Simulation summary

| Compound | Symmetry | Case | Theory | Atomic volume [Å³/atom] |
|---|---|---|---|---|
| AuIr$_3$ | #123 | - | OFR2 | 14.9 |
| Be$_3$Hg$_2$Se$_3$Te$_2$ | #8 | -1% uniaxial strain along [010] | HSE06 hybrid DFT | 23.4 |
| Rh2CoNiAl4 | P4mm | - | r2SCAN meta-GGA | 12.4 |
| MgZnHfO4 | Imma | - | DFT (PBEsol) | 11.6 |
| Na$_2$S$_4$TaV | #189 | - | DFT (PBEsol) | 16.7 |
| Ni2Co3RuSi4 | C2/m | - | SevenNet-0 (machine-learned potential) | 12.2 |
| F$_3$InK | #146 | - | DFT (PBEsol) | 18.7 |
| Ca2PdIrIn | Pnma | - | DFT (PBEsol) | 21.8 |